SrPtIn2 (Cmcm, orthorhombic) / r2SCAN (remark: metallic, and in good metals electrons carry most of the heat) / electronic part of the thermal conductivity at 300 K derived from the electrical resistivity via the W–F law 34 W m-1 K-1 / Pugh ratio (K/G) 1.98 / longitudinal speed of sound 3.40 km/s / transverse sound velocity 1.87 km/s / average sound velocity 2.08 km/s / θD 213 K / minimal lattice thermal conductivity (k_min) 0.47 W m-1 K-1
Ti4GaC2P (P-6m2) / r2SCAN (remark: metallic, and in good metals electrons carry most of the heat) / electronic part of the thermal conductivity at 300 K derived from the electrical resistivity via the W–F law 29 W m-1 K-1 / Pugh ratio (K/G) 1.41 / longitudinal speed of sound 8.02 km/s / transverse sound velocity 4.84 km/s / average sound velocity 5.35 km/s / θD 675 K / minimal lattice thermal conductivity (k_min) 1.8 W m-1 K-1